{"compound": "OH-terminated amorphous Al2O3 (7.2 OH nm⁻²)", "system": "Br atom (in Br3Si; bonded to Si; one of 3 alike) of reacted SiBr4 (split into Br3HOSi (with OH from the slab, with no bond to the surface) and Br (on Al)), coverage 0.90 per nm²", "method": "r²SCAN ΔSCF on r²SCAN+rVV10 geometries", "remark": "not checked against measurements; one small patch, and a learned potential made the glass; the surface is metastable, as it has a lower form; other products may be lower", "core-level Br 3d5/2 binding-energy shift (relative to Br bonded to Si in gaseous SiBr4) [eV]": -1.29, "initial-state part of the Br 3d5/2 shift (relative to Br bonded to Si in gaseous SiBr4) [eV]": -0.53, "final-state (screening) part of the Br 3d5/2 shift (relative to Br bonded to Si in gaseous SiBr4) [eV]": -0.76}
{"compound": "CaCuBi", "space_group": "#194", "system": "r2SCAN structure", "method": "r²SCAN + Boltzmann transport with a constant mean free path", "remark": "not checked against measurements; without dispersion, so weakly bound layers or chains may lie too far apart; its Fermi surface is small, so slight doping could change this greatly; it has a gap, or nearly one, in some functional, so may be no metal", "transverse orbital magnetoresistance Δρ/ρ (averaged over three axes, with field times mean free path at 100 T nm) [%]": 6.9, "transverse orbital magnetoresistance Δρ/ρ (averaged over three axes, with field times mean free path at 1000 T nm) [%]": 300, "longitudinal orbital magnetoresistance Δρ/ρ (averaged over three axes, with field times mean free path at 100 T nm) [%]": 0.88, "longitudinal orbital magnetoresistance Δρ/ρ (averaged over three axes, with field times mean free path at 1000 T nm) [%]": 9.9}
{"compound": "Si(001)-(2×1) with all other surface sites capped by Cl", "system": "reaction GeH3C4H9(g) → GeH2C4H9* + H* (dissociative adsorption) at the two atoms of one dimer (bare Si and bare Si), 2.36 nm² cell", "method": "HSE06-D3(BJ)//r²SCAN+rVV10", "remark": "r2SCAN+rVV10 missed its lab check on barriers", "activation barrier (from the adsorbed state) [eV]": 0.30, "transition-state energy (relative to the separated reactants) [eV]": -0.94, "reverse barrier [eV]": 1.58, "overall barrier (largest rise from any state to a later one) [eV]": 0.30}
{"compound": "bare Cu(111)", "system": "(cyclopentadienyl)tris(dimethylamido)hafnium adsorbed on a full inhibitor layer of pyrrole (bound by pyrrole → C4H4N* + ½ H2; 4.0 per nm²), 1.48 nm² cell, gas at 10 Pa", "method": "transition-state theory on r²SCAN+rVV10", "remark": "not checked against measurements; with estimated vibrations", "log10 of the equilibrium fractional coverage by the intact molecule, ignoring reactions (250 °C)": -7.3}
{"compound": "unmodified β-Ga2O3(010) surface", "system": "reaction GaCl3(NH3)* + 3 H* (on O) → Ga vacancy holding 3 H + GaCl3(NH3)(g) at a top Ga atom (originally bonded to 3 O), 1.37 nm² cell", "method": "RPBE//r²SCAN+rVV10", "remark": "not checked against measurements; a state may be metastable; the surface is metastable, as it has a lower form", "desorption energy of the etch product [eV]": 1.23}
{"compound": "isolated P⁰–Nb⁰ atom pair", "system": "lowest electronic state found, head-on collision, by centre-of-mass energy", "method": "scalar-relativistic MP2", "remark": "not checked against measurements", "distance of closest approach (at 1 eV) [Å]": 1.665, "distance of closest approach (at 3 eV) [Å]": 1.612, "distance of closest approach (at 10 eV) [Å]": 1.480, "distance of closest approach (at 100 eV) [Å]": 1.020, "distance of closest approach (at 300 eV) [Å]": 0.771, "distance of closest approach (at 1000 eV) [Å]": 0.526}
{"compound": "tetragonal (P42/nmc) HfO2:Dy with Dy at a cation-site fraction of 12.5% and compensating V_O at an O-site fraction of 3.12%", "system": "stress-free, one quasi-random Hf28Dy4O62 cell", "method": "HSE06 hybrid DFT", "remark": "not checked against measurements; the tetragonal cell is distorted, and is tetragonal only on average", "shortest edge of the pseudocubic cell [Å]": 5.120, "middle edge of the pseudocubic cell [Å]": 5.124, "longest edge of the pseudocubic cell [Å]": 5.142}
{"compound": "wurtzite-type AlN with calcium substituted on 16.7% and silicon on 16.7% of the cation sites", "system": "(0001) film at +2% biaxial strain, one quasi-random Al32Ca8Si8N48 cell", "method": "DFT-LDA", "remark": "the same calculation in r2SCAN+rVV10 missed its lab check", "electromechanical coupling kt² [%]": 10.6}
{"compound": "the gas-phase oxidative addition PtCl2(CO)2 + CH4 → PtH(CH3)Cl2(CO)2", "method": "ωB97M-V//ωB97X-D3(BJ)", "remark": "this method missed its lab check on transition metals' reaction enthalpies", "reaction enthalpy at 298 K [kJ/mol]": 135.1, "Gibbs energy of reaction at 100 °C and 1 bar [kJ/mol]": 179.2, "Gibbs energy of reaction at 200 °C and 1 bar [kJ/mol]": 191.6, "Gibbs energy of reaction at 300 °C and 1 bar [kJ/mol]": 203.9, "Gibbs energy of reaction at 400 °C and 1 bar [kJ/mol]": 216.0}
{"compound": "the gas-phase dissociation GaH(PH3) → GaH + PH3", "method": "PBE0-D3(BJ)//ωB97X-D3(BJ)", "remark": "not checked against measurements", "bond dissociation energy at 0 K [eV]": 0.31}
{"compound": "the aqueous cleavage of the Ge-O bond of GeH2(SiH3)-OH (a cluster model of SiGe) by HF2⁻", "system": "3 further explicit waters, etchant at 1 mol/L, associative path", "method": "LC-ωPBE-D3(BJ)/SMD//B3LYP-D4", "remark": "this method missed its lab check; no saddle was found, so a constrained structure stands in for it", "Gibbs energy of the first transition state relative to the separated reactants (Ge-F forms, 25 °C) [kJ/mol]": 44.6, "Gibbs energy of the third transition state relative to the separated reactants (Ge-O breaks, 25 °C) [kJ/mol]": 30.4}
{"compound": "ZrSiO4", "space_group": "I41/amd", "system": "vacancy of Zr, charge +1, spin 1/2, about C1 symmetry, nucleus: Zr with 8 O at 2.09 to 2.30 Å, 4.21 Å from the atom with the most spin", "method": "HSE06 hybrid DFT", "remark": "the state is in doubt", "quadrupole coupling eQVzz/h of ⁹¹Zr [MHz]": -26.9, "field-gradient asymmetry η": 0.50, "net spin on the atom (in its Voronoi cell) [electrons]": 0.000}
{"compound": "Mg at the (10-12)[1-210] symmetric tilt grain boundary of hcp Ru", "system": "substituting for Ru 1.9 Å from the boundary plane, one solute atom per 0.69 nm²", "method": "r2SCAN meta-GGA", "remark": "this method missed its lab check", "segregation energy from a substitutional site in bulk Ru (negative if bound) [eV]": -0.24}
{"compound": "hydroxylated monoclinic ZrO2(-111), with 4.5 bridging OH per nm²", "system": "reaction O-H* + HfCl4 → O-HfCl3* + HCl at a full inhibitor layer of acetylacetone (enol) (bound by Hacac + OH* → C5H7O2* + H2O; 3.0 per nm²), 1.33 nm² cell", "method": "rev-vdW-DF2//r²SCAN+rVV10", "remark": "not checked against measurements", "reaction energy (from the separated reactants to the separated products) [eV]": -0.61}
{"compound": "gas-phase reaction Sn(NMe2)2(OiPr)2 → Sn(NMe2)(OiPr)2 + NMe2", "method": "a collision-limit estimate on CCSD(T)//PBE0-D3(BJ)", "remark": "not checked against measurements; the program warned about an electronic state", "log10 of an upper bound on the high-pressure rate constant in s⁻¹ (200 °C)": -12.4, "log10 of an upper bound on the high-pressure rate constant in s⁻¹ (300 °C)": -6.6, "log10 of an upper bound on the high-pressure rate constant in s⁻¹ (400 °C)": -2.5}
{"compound": "clean C54 TiSi2(001) surface", "system": "C atom (bonded to 3 H and In, and to Ti of the surface) of intact adsorbed InMe3, coverage 0.64 per nm²", "method": "RPBE ΔSCF on r²SCAN+rVV10 geometries", "remark": "its lab check passed, but had no case like this; the thin slab distorts; the surface is metastable, as it has a lower form; at best metastable, as a reacted form is lower", "core-level C 1s binding energy (from the Fermi level, calibrated to one measured line) [eV]": 283.59}
{"compound": "β-Si3N4", "system": "oxygen interstitial paired with carbon on the nitrogen site, charge +1, Cs symmetry", "method": "RPBE at r²SCAN's lattice", "bond length O-C (at the defect) [Å]": 1.251}
{"compound": "rutile TiO2 with 2 Gd for Ti and 1 O vacancy in 12 formula units", "system": "lowest arrangement found, stress-free, space group P1, the ideal rutile cell's axes a ≤ b", "method": "DFT-LDA", "remark": "the same calculation in PBEsol on the r2SCAN+rVV10 structure missed its lab check; the rutile cell is partly reconstructed; the rutile cell can't hold a distortion that may lower it", "optical permittivity along a": 6.08, "optical permittivity along b": 6.05, "optical permittivity along c": 6.70}
{"compound": "gaseous Ni(MeCp)(OH)", "system": "name: hydroxo(methylcyclopentadienyl)nickel", "method": "ωB97M-V without VV10//ωB97X-D3(BJ)", "dipole moment [D]": 2.20}
{"compound": "reaction Mo(C6H6)* + O* → Mo* + cyclo[CH(O)CHCHCHCHCH]* on Mo(321)", "method": "r²SCAN+rVV10//rev-vdW-DF2", "remark": "this method puts whole depositions too far uphill", "reaction energy (each species adsorbed separately) [eV]": 1.82}
{"compound": "Ni(cyclo[CCHCHCHCH])Cp adsorbed on Ni/Si-terminated NiSi(111)", "method": "RPBE//rev-vdW-DF2", "remark": "the same calculation in rev-vdW-DF2 missed its lab check", "formation energy (against Ni(s), CH4(g) and H2(g)) [eV]": 12.62}
{"compound": "MoSi2(10-11) surface reaction MoOI2* → MoI2* + O* (hexagonal crystal structure, Si-terminated slab)", "method": "rev-vdW-DF2", "remark": "this method missed its lab check", "activation barrier from the adsorbed reactant [eV]": 0.90}
{"compound": "a 2-atom Ru cluster on bare β-Mo2N(001)", "system": "unreacted with the surface", "method": "r²SCAN+rVV10", "remark": "this method missed its lab check; rests on an intact structure that is metastable against reacting with the surface; the slab's magnetism may be an artefact", "energy of the heaped or upright form less the flat-lying form [eV]": 1.99}
{"compound": "biaxially strained GaN(10-10) (−3.0% in plane, otherwise clean)", "system": "reaction NH3(g) + CH3* → NH2* + CH4(g) (exchange with a surface group; the molecule's H atom bonds to the surface group's C atom, and the rest of the molecule stays on the surface) at a surface Ga atom, a neighbouring N bears H, 1.24 nm² cell", "method": "RPBE//r²SCAN+rVV10", "remark": "not checked against measurements", "adsorption energy before reaction (negative if bound) [eV]": -1.05, "reaction energy (from the separated reactants to the separated products) [eV]": -0.69, "reaction energy (from the separated reactants to the adsorbed products, before desorption) [eV]": -0.55, "desorption energy of the gaseous product [eV]": -0.14}
{"compound": "the gas-phase silylation MoF5 + Si2H6 → Mo(SiH3)F4 + SiH3F", "method": "r²SCAN-D4//ωB97X-D3(BJ)", "remark": "not checked against measurements", "reaction enthalpy at 298 K [kJ/mol]": -43.5}
{"compound": "P substituting for Si at the Σ3 (112)[1-10] symmetric tilt grain boundary in fluorite CoSi2", "system": "substituting for Si 1.2 Å from the boundary plane, one solute atom per 1.04 nm²", "method": "r2SCAN meta-GGA", "remark": "not checked against measurements", "segregation energy from a substitutional site in bulk CoSi2 (negative if bound) [eV]": -0.02}
{"compound": "the gas-phase reaction HfCl3I → HfCl2I + Cl", "method": "r²SCAN-D4//PBE0-D3(BJ)", "remark": "not checked against measurements", "bond dissociation enthalpy at 298 K [kJ/mol]": 505.1}
{"compound": "a-InGaZnO (In:Ga:Zn = 10:1:1)", "system": "O atom (bonded to 4 In; 3.94 Å from the defect) at interstitial H (charge -1; as H on metal; nearest metals In at 1.9 Å, In at 2.3 Å, In at 2.9 Å, Ga at 3.1 Å and Ga at 3.4 Å)", "method": "r2SCAN meta-GGA", "remark": "not checked against measurements; a learned potential made the glass; usually not the lowest form at this charge; without the cell's charged background, about 0.2 eV higher per unit of positive charge; with the core hole its sign may differ", "initial-state O 1s binding-energy shift (relative to its element's mean in the defect-free film) [eV]": -0.02, "initial-state O 1s binding-energy shift (relative to the same atom without the defect) [eV]": -0.03}
{"compound": "a-InGaZnO (In:Ga:Zn = 4:2:3)", "system": "O atom (bonded to 2 In and 1 Ga at 1.90 to 2.11 Å), defect-free, quenched sample 1", "method": "LAK on r²SCAN geometries", "remark": "such values missed their lab check; a learned potential made the glass", "quadrupole coupling C_Q of ¹⁷O [MHz]": 4.80}
{"compound": "low-cristobalite SiO2(101) with 4.9 single silanol groups per square nanometre", "system": "reaction O-Hf(OMe)3* + H → O-Hf(OMe)2* + MeOH (ligand's removal by a hydrogen atom; following O-H* + Hf(OMe)4 → O-Hf(OMe)3* + MeOH; the grafted Hf is bonded to one O and one OH of the surface), 1.63 nm² cell", "method": "transition-state theory on RPBE//r²SCAN+rVV10", "remark": "not checked against measurements; the products lie above the transition state", "log10 of the rate of crossing the barrier in s⁻¹ (from the gas at 1 Torr, per free site, 100 °C)": -2.1, "log10 of the rate of crossing the barrier in s⁻¹ (from the gas at 1 Torr, per free site, 200 °C)": -0.6, "log10 of the rate of crossing the barrier in s⁻¹ (from the gas at 1 Torr, per free site, 300 °C)": 0.3, "log10 of the rate of crossing the barrier in s⁻¹ (from the gas at 1 Torr, per free site, 400 °C)": 0.9}
{"compound": "Al adatom on free-standing single-layer hexagonal BN with an SW defect", "system": "where it lands from above, in a periodic sheet of 72 atoms", "method": "HSE06+rVV10 on r²SCAN+rVV10 geometries", "remark": "the atom heals the defect", "highest filled level relative to the vacuum (on the atom's side) [eV]": -5.26, "lowest empty level relative to the vacuum (on the atom's side) [eV]": -2.74}
{"compound": "AlAs", "system": "magnesium on the aluminum site, charge -1, no free-carrier scattering, 1e20 defects/cm³", "method": "PBEsol (partly with r²SCAN force constants) + T-matrix and Boltzmann transport", "remark": "the same calculation in r2SCAN missed its lab check on dopants that give free carriers; the defect's scattering is probably a little low", "reduction of the lattice thermal conductivity at 300 K [%]": 38, "added thermal resistivity at 300 K [m K/kW]": 8.6}